DFT results

Ni3(AsO4)2 (space group Cmce) / r²SCAN / calculated energy gap 2.50 eV
As$_{2}$Ge$_{2}$O$_{7}$ (space group C2/c, no. 15) / HSE06 / calculated energy gap 5.59 eV
strontium tin oxide Sr$_{3}$SnO$_{4}$ (space group Pmn2$_{1}$, no. 31) / HSE06 / calculated energy gap 3.17 eV
Cs5Ga3Se7 (space group C2/m) / DD-r2SCANH with spin-orbit coupling / calculated energy gap 4.11 eV
La$_{3}$O$_{7}$Sb (space group Cmcm, no. 63) / DD-r2SCANH with spin-orbit coupling / calculated energy gap 5.76 eV
RbCuTe3 (space group P21/c) / HSE06 / calculated energy gap 1.32 eV
ordered Mg$_{0.5}$Zn$_{0.5}$SnAsP (space group C2, no. 5) / HSE06 / calculated energy gap 1.34 eV
yttrium copper zinc sulfide Y$_{16}$CuZn$_{7}$S$_{32}$ (space group P-43m, no. 215) / r2SCANh / calculated energy gap 0.53 eV